Computed values

Within DFT-r2SCAN, CaBeNbN3 (P21/m, No. 11) is found to have an effective electron mass in the b direction of 0.46 mₑ, an electron m* at 5° relative to the a axis of 0.73 mₑ and an effective electron mass at 5° to the ab-plane normal of 6.2 mₑ.
Within DFT-r2SCAN, HoCoSi2 (Cmcm, No. 63) is found to have a Ho-5d N(EF) per eV per Ho atom of 0.47, a Co-3d N(EF) per eV per Co atom of 0.67 and a Si-3p N(EF) per eV per Si atom of 0.20.
LaMn3Si2 (C2/m, No. 12) was studied in DFT-r2SCAN, where its largest sphere-integrated spin magnetic moment equals 3.50 μB.
Li3Co3CrO8 (C2/m, No. 12) was studied in r2SCAN+U, where its magnetic moment per atom equals 0.00 μB/atom.
lithium zinc germanate (Li2ZnGeO4) (Pc, No. 7) was studied in DFT-HSE06, where its calculated energy band gap equals 5.09 eV.
HfPd5 (Cmmm, No. 65) was studied in DFT-r2SCAN, where its V/N equals 15.6 Å³/atom.
NiP2TeO8 (P-1) was studied in r2SCAN+U, where its ⟨V_Bader⟩(Ni) equals 11.3 Å^3, its ⟨V_Bader⟩(P) equals 2.9 Å^3, its ⟨V_Bader⟩(Te) equals 15.6 Å^3 and its ⟨V_Bader⟩(O) equals 15.8 Å^3.
Li3CeSc2Te6 (C2/m) was studied in r2SCAN+rVV10, where its V/N equals 27.4 Å³/atom.
K3TlBr4 (I4/mmm, No. 139) was studied in r2SCAN+rVV10, where its calculated energy band gap equals 3.56 eV.
Within r2SCAN+rVV10, SrBiSb (Cmcm, No. 63) is found to have a Bader partial charge averaged over Sr sites of 1.36 e, a Bader partial charge averaged over Bi sites of -0.54 e and a Bader partial charge averaged over Sb sites of -0.82 e.
Within DFT-r2SCAN, MgGa9Al2 (P6/mmm, No. 191) is found to have an ε2 at 3 eV excluding the intraband (Drude) term of 4.9 and an ε2 at 5 eV excluding the intraband (Drude) term of 0.99.
Rb2SiTe3 (P-1, No. 2) was studied in r2SCAN+rVV10, where its V/N equals 40.0 Å³/atom.